Computed values

Calculations on AgFeI4 (I-4) with AM05 (remark: not the ground state) yield a shear modulus (Hill average) of 4.98 GPa, a Young's modulus (Hill average) of 12.83 GPa, an elastic constant C11 of 14.93 GPa, an elastic constant C12 of 5.68 GPa, an elastic constant C13 of 8.70 GPa and an elastic constant C33 of 15.13 GPa. With PET-OMAD-S (machine-learned potential), we obtain for strontium copper arsenide (SrCuAs) (P6_3/mmc, hexagonal) a shear modulus (Hill average) of 40.97 GPa, a Young's modulus (Hill average) of 100.0 GPa, an elastic constant C11 of 140.2 GPa, an elastic constant C12 of 36.36 GPa, an elastic constant C13 of 31.92 GPa and an elastic constant C33 of 77.69 GPa. With PET-OMat-S (machine-learned potential), we obtain for Zr2TiNi intermetallic (P4/mmm, tetragonal) a shear modulus (Hill average) of 36.69 GPa, a Young's modulus (Hill average) of 99.21 GPa, an elastic constant C11 of 162.0 GPa, an elastic constant C12 of 79.90 GPa, an elastic constant C13 of 98.31 GPa and an elastic constant C33 of 130.8 GPa. Calculations on CdInSbSe (R3m) with SevenNet-l3i5 (machine-learned potential) yield a shear modulus (Hill average) of 12.86 GPa, a Young's modulus (Hill average) of 34.91 GPa, an elastic constant C11 of 59.64 GPa, an elastic constant C12 of 32.75 GPa, an elastic constant C13 of 29.25 GPa and an elastic constant C33 of 64.58 GPa.